First-principles data

We ran r2SCAN meta-GGA on Zr3O (space group P6322) (-1.5% biaxial strain in the (11-20) plane) and found that its density of states within about 0.2 eV of the Fermi level is 0.596 states/eV per atom, its energy relative to the unstrained cell is 5.705 meV/atom and its mean in-plane stress, positive in tension is -3.619 GPa.
When simple cubic Bi (space group No. 221) is calculated with PBEsol+SOC, the density of states within about 0.2 eV of the Fermi level is 0.594 states/eV per atom and the mean Fermi velocity is 12.08 10⁵ m/s.
When Ag5Sn4 (space group No. 139) is calculated with vdW-DF-cx, the density of states within about 0.2 eV of the Fermi level is 0.338 states/eV per atom.
We ran optB86b-vdW+U on Gd2Pt5Si2 (space group No. 123) and found that its density of states within about 0.2 eV of the Fermi level is 0.389 states/eV per atom, its spin polarisation near the Fermi level is -2.61 % and its largest spin moment on one atom is 6.895 μB.
We ran DFT (PBEsol) on Mn5Fe2Co3 (space group No. 123) and found that its density of states within about 0.2 eV of the Fermi level is 0.965 states/eV per atom, its spin polarisation near the Fermi level is 77.60 % and its largest spin moment on one atom is 2.638 μB.
When TaAg8 (space group No. 139) is calculated with DFT (PBEsol), the density of states within about 0.2 eV of the Fermi level is 0.613 states/eV per atom.
When Ta2CSeTe (space group No. 156) is calculated with HSE06+D3(BJ), the density of states within about 0.2 eV of the Fermi level is 0.164 states/eV per atom.
When RuCu3Al5 (space group I-4m2) is calculated with r²SCAN+rVV10, the density of states within about 0.2 eV of the Fermi level is 0.443 states/eV per atom.
We ran r²SCAN+rVV10 on MoMnCu6 (space group No. 187) (remark: not the ground state) and found that its density of states within about 0.2 eV of the Fermi level is 0.553 states/eV per atom, its spin polarisation near the Fermi level is -18.49 % and its largest spin moment on one atom is 4.118 μB.
We ran DFT (PBEsol) on Rh8Cu (space group No. 139) and found that its density of states within about 0.2 eV of the Fermi level is 1.652 states/eV per atom, its shear modulus (Hill average) is 136.3 GPa, its Young's modulus (Hill average) is 351.0 GPa, its elastic constant C11 is 476.5 GPa, its elastic constant C12 is 145.2 GPa and its elastic constant C13 is 205.4 GPa.
We ran r2SCAN meta-GGA on MnFe3Si4 (space group R3) (-0.8% biaxial strain in the (0001) plane) and found that its density of states within about 0.2 eV of the Fermi level is 0.554 states/eV per atom, its spin polarisation near the Fermi level is -76.92 % and its largest spin moment on one atom is 2.031 μB.
We ran DFT (PBEsol) on V2IrNi2Si4 (space group P3m1) (-1% uniaxial strain along [0001]) and found that its density of states within about 0.2 eV of the Fermi level is 0.547 states/eV per atom, its spin polarisation near the Fermi level is 34.32 %, its largest spin moment on one atom is 0.631 μB, its energy relative to the unstrained cell is 0.958 meV/atom and its uniaxial stress, positive in tension is -2.024 GPa.